Simulation summary

diamond-cubic germanium (space group Fd-3m), Zn<sub>i</sub>, total magnetic moment 1 μB for q = +1 and 0 μB for q = 0; r2SCAN (remark: this method missed its lab check); (+/0) level relative to the valence band maximum 0.19 eV; (+/0) level's depth below the conduction band minimum 0.26 eV
alpha-quartz silicon(IV) oxide (space group P3<sub>2</sub>21), P<sub>O</sub>, spin state with total moment 1 μB for defect charge +4 and 0 μB for defect charge +3, metastable form of the defect at charge +3; HISS (remark: it has rearranged away from the named sites; one charge is never the lowest (negative U); a lower electronic state was found; an unsure charge correction; this method missed its lab check); (4+/3+) level relative to the valence band maximum 3.99 eV; (4+/3+) level's depth below the conduction band minimum 4.98 eV
monoclinic As2Se3 (space group P21/c), interstitial P; HSE06 (remark: a lower state may be missing; this method missed its lab check); (3+/+) level relative to the valence band maximum 0.52 eV; (3+/+) level's depth below the conduction band minimum 1.54 eV; (+/-) level relative to the valence band maximum 0.85 eV; (+/-) level's depth below the conduction band minimum 1.21 eV
single Ti atom adsorbed on free-standing pentagonal PdSe<sub>2</sub> monolayer; r2SCAN+rVV10 (remark: such values missed their lab check); (+/0) level relative to the valence band maximum 0.08 eV; (+/0) level's depth below the conduction band minimum 1.53 eV; CTL (+1/0) w.r.t. vacuum -5.53 eV; (0/-) level relative to the valence band maximum 1.30 eV; (0/-) level's depth below the conduction band minimum 0.31 eV; CTL (0/-1) w.r.t. vacuum -4.32 eV